Calculated properties

Calculations on NbMo3S4Se2Te2 (P3m1) with r²SCAN+D3(BJ) yield a minimum optical phonon frequency ω_min at the Γ point (imaginary modes negative) of 16.51 cm-1.

With r2SCAN meta-GGA, we obtain for WC-type ZrTe a minimum optical phonon frequency ω_min at the Γ point (imaginary modes negative) of 197.8 cm-1.

Calculations on Si2CSn (Fmm2, #42) with WC yield a minimum optical phonon frequency ω_min at the Γ point (imaginary modes negative) of 134.0 cm-1.

Calculations on Ni2Mo3Ta (Fmm2, #42) with SevenNet-l3i5 (machine-learned potential) yield a minimum optical phonon frequency ω_min at the Γ point (imaginary modes negative) of 67.24 cm-1.

With MEAM (force field), we obtain for MoPt (Pmma) (+1% uniaxial strain along [001], other dimensions held) a minimum optical phonon frequency ω_min at the Γ point (imaginary modes negative) of 74.82 cm-1.

Calculations on AuNbTi (P4/nmm, #129) (+1.6% uniaxial strain along [100]) with r2SCAN meta-GGA yield a minimum optical phonon frequency ω_min at the Γ point (imaginary modes negative) of 82.06 cm-1.

With r²SCAN+D3(BJ), we obtain for Zr2Hf3S6Se4 (P3m1, #156) (at 0.5 GPa) a minimum optical phonon frequency ω_min at the Γ point (imaginary modes negative) of 14.16 cm-1.

With r2SCAN meta-GGA, we obtain for BiMn3I3 (Pm, #6) (remark: not the ground state; doubtful: it relaxed to a cell whose proportions differ from the given one's by over 8%) a minimum optical phonon frequency ω_min at the Γ point (imaginary modes negative) of 21.80 cm-1.